Calculated properties

Within TASK, an O vacancy near the interface of m-HfO₂(001) on a-SiO₂ (2.5 Å inside the m-HfO₂ layer, measured from interface 1) (remark: one site in one model; the same calculation in HSE06 missed its lab check) is found to have a transition level above valence band of monoclinic HfO2 (+2/0) of 3.35 eV, a transition level above valence band of monoclinic HfO2 (0/-1) of 4.77 eV and a transition level above valence band of monoclinic HfO2 (-1/-2) of 5.16 eV.